First-principles data

crystal	space group	system	functional	result
hafnium titanium niobium nitride Hf₂Ti₂NbN₅	Cm, #8	+2% [001] uniaxial strain, lateral dimensions fixed	GGA-PBEsol	mean distance to the nearest neighbour 2.154 Å; shortest distance from N to its first shell of neighbours 2.091 Å; longest distance from N to its first shell of neighbours 2.338 Å
niobium carbide NbC	Fm3̄m, #225	keeping the VC lattice	GGA-PBEsol	mean distance to the nearest neighbour 2.060 Å; mean distance from the Nb site to its 6 nearest neighbours 2.060 Å
In₂ClBr	-	isolated sheet, +2% in-plane biaxial strain	r²SCAN	mean distance to the nearest neighbour 2.847 Å; height between the outermost atoms 3.433 Å; shortest distance from Cl to its first shell of neighbours 2.803 Å; longest distance from Cl to its first shell of neighbours 3.278 Å
Ti-Mo-Co-Al compound TiMoCoAl₅	P4/mmm, #123	+1.5% [100] uniaxial strain, lateral dimensions fixed	GGA-PBE	mean distance to the nearest neighbour 2.668 Å; shortest distance from Mo to its first shell of neighbours 2.668 Å; longest distance from Mo to its first shell of neighbours 2.881 Å
molybdenum tungsten nitride MoWN₂	P4/mmm, #123	keeping the ZrWN₂ lattice	GGA-PBEsol	mean distance to the nearest neighbour 2.207 Å; mean distance from the Mo site to its 6 nearest neighbours 2.207 Å
hafnium titanium nitride HfTiN₂	P6̄m2, #187	+2.25% [112̄0]/[11̄00] shear strain	r²SCAN	mean distance to the nearest neighbour 2.166 Å; shortest distance from Ti to its first shell of neighbours 2.152 Å; longest distance from Ti to its first shell of neighbours 2.193 Å
HfSn2S5Se	-	sheet, -0.75% biaxial strain in its plane	r²SCAN	mean distance to the nearest neighbour 2.561 Å; height between the outermost atoms 3.137 Å; shortest distance from Se to its first shell of neighbours 2.652 Å; longest distance from Se to its first shell of neighbours 2.745 Å
hafnium titanium nitride HfTi₂N₃	I4/mmm, #139	(100) plane strained biaxially by +2.4%, remaining dimensions unchanged	GGA-PBEsol	mean distance to the nearest neighbour 2.122 Å; shortest distance from Ti to its first shell of neighbours 2.089 Å; longest distance from Ti to its first shell of neighbours 2.334 Å
CdHgCl2Br2	P21/m	+1.6% uniaxial strain along [010], other dimensions held	PBE+D3(BJ)	mean distance to the nearest neighbour 2.698 Å; shortest distance from Cd to its first shell of neighbours 2.660 Å; longest distance from Cd to its first shell of neighbours 2.807 Å
SrPbZrHfO₆	I4̄, #82	keeping the SrPbZrTiO₆ lattice	GGA-PBE	mean distance to the nearest neighbour 2.156 Å; mean distance from the Hf site to its 6 nearest neighbours 2.057 Å
CdZnSeTe	P3m1, #156	(112̄0) plane strained biaxially by +2.25%, remaining dimensions unchanged	GGA-PBE	mean distance to the nearest neighbour 2.618 Å; shortest distance from Zn to its first shell of neighbours 2.527 Å; longest distance from Zn to its first shell of neighbours 2.721 Å
LiPt7	Fm-3m	+1.6% uniaxial strain along [110], other dimensions held	r²SCAN	mean distance to the nearest neighbour 2.758 Å; shortest distance from Li to its first shell of neighbours 2.758 Å; longest distance from Li to its first shell of neighbours 2.802 Å
CdSiN₂	R3m, #160	keeping the ZnSiN₂ lattice	GGA-PBEsol	mean distance to the nearest neighbour 1.759 Å; mean distance from the Cd site to its 4 nearest neighbours 2.049 Å
Al₄P₃Sb	Cm, #8	+1.2% [010]/[001] shear strain	r²SCAN	mean distance to the nearest neighbour 2.399 Å; shortest distance from Sb to its first shell of neighbours 2.577 Å; longest distance from Sb to its first shell of neighbours 2.630 Å
B1 HfN	-	(001) plane strained biaxially by -2.4%, remaining dimensions unchanged	GGA-PBE	mean distance to the nearest neighbour 2.213 Å; shortest distance from N to its first shell of neighbours 2.213 Å; longest distance from N to its first shell of neighbours 2.267 Å
potassium iron arsenide KFe₂As₂	I4/mmm, #139	+1% [100] uniaxial strain, lateral dimensions fixed	GGA-PBEsol	mean distance to the nearest neighbour 2.515 Å; shortest distance from K to its first shell of neighbours 3.351 Å; longest distance from K to its first shell of neighbours 3.941 Å
tin copper oxide SnCuO₂	P4mm, #99	keeping the SnCdO₂ lattice	r2SCAN+D3(BJ)	mean distance to the nearest neighbour 2.036 Å; mean distance from the Cu site to its 4 nearest neighbours 1.967 Å
Sc3Al5N8	Cm	on the lattice of Ga3Al5N8	GGA-PBEsol	mean distance to the nearest neighbour 1.871 Å; mean distance from the Sc site to its 4 nearest neighbours 2.005 Å
cotunnite-type CaH₂	Pnma, #62	+2.25% [001]/[100] shear strain	GGA-PBE	mean distance to the nearest neighbour 2.290 Å; shortest distance from Ca to its first shell of neighbours 2.233 Å; longest distance from Ca to its first shell of neighbours 2.641 Å
Fe8Co7Ni	P4/mmm	+2% biaxial strain in the (001) plane, other dimensions held	GGA-PBE	mean distance to the nearest neighbour 2.490 Å; shortest distance from Co to its first shell of neighbours 2.476 Å; longest distance from Co to its first shell of neighbours 2.501 Å
Ga4AsSb3	R3m	on the lattice of In4AsSb3	GGA-PBEsol	mean distance to the nearest neighbour 2.736 Å; mean distance from the Ga site to its 4 nearest neighbours 2.779 Å
cesium potassium calcium arsenide CsKCa₂As₂	Pmmm, #47	keeping the CsKCa₂P₂ lattice	GGA-PBEsol	mean distance to the nearest neighbour 3.060 Å; mean distance from the As site to its first shell of neighbours 2.927 Å
lithium calcium nitride Li₄CaN₂	I4₁/amd, #141	keeping the Li₄SrN₂ lattice	GGA-PBEsol	mean distance to the nearest neighbour 2.059 Å; mean distance from the Ca site to its 6 nearest neighbours 2.607 Å
vanadium telluride V₂Te₃	R3̄, #148	keeping the Cr₂Te₃ lattice	GGA-PBE	mean distance to the nearest neighbour 2.761 Å; mean distance from the V site to its 6 nearest neighbours 2.769 Å
CdGeSi2O7	C2	on the lattice of CdSnSi2O7	GGA-PBE	mean distance to the nearest neighbour 1.756 Å; mean distance from the Ge site to its 6 nearest neighbours 2.007 Å
Bi₅Sb₃Se₁₂	Pm, #6	+3.6% [100]/[010] shear strain	r2SCAN+D3(BJ)	mean distance to the nearest neighbour 2.722 Å; shortest distance from Se to its first shell of neighbours 2.613 Å; longest distance from Se to its first shell of neighbours 3.272 Å
Zr₂HfCN₂	I4/mmm, #139	keeping the Ti₂HfCN₂ lattice	GGA-PBEsol	mean distance to the nearest neighbour 2.144 Å; mean distance from the Zr site to its 6 nearest neighbours 2.182 Å
Ga₅P₂As₂Sb	I4̄m2, #119	(001) plane strained biaxially by +3.6%, remaining dimensions unchanged	GGA-PBEsol	mean distance to the nearest neighbour 2.494 Å; shortest distance from As to its first shell of neighbours 2.511 Å; longest distance from As to its first shell of neighbours 2.511 Å
lanthanum yttrium telluride LaYTe₆	Amm2, #38	(001) plane strained biaxially by +2.4%, remaining dimensions unchanged	PBE+D3(BJ)	mean distance to the nearest neighbour 3.173 Å; shortest distance from La to its first shell of neighbours 3.273 Å; longest distance from La to its first shell of neighbours 3.390 Å
Zr-Mn-Ni compound ZrMnNi₂	Pm, #6	keeping the ZrTiNi₂ lattice	GGA-PBEsol	mean distance to the nearest neighbour 2.528 Å; mean distance from the Mn site to its 7 nearest neighbours 2.609 Å
lutetium tantalum oxide LuTaO₄	I4̄m2, #119	keeping the ScTaO₄ lattice	GGA-PBE	mean distance to the nearest neighbour 1.988 Å; mean distance from the Lu site to its 6 nearest neighbours 2.158 Å
yttrium scandium aluminum nitride YSc₃AlN₅	Imm2, #44	(010) plane strained biaxially by +2.4%, remaining dimensions unchanged	r²SCAN	mean distance to the nearest neighbour 2.233 Å; shortest distance from Y to its first shell of neighbours 2.296 Å; longest distance from Y to its first shell of neighbours 2.438 Å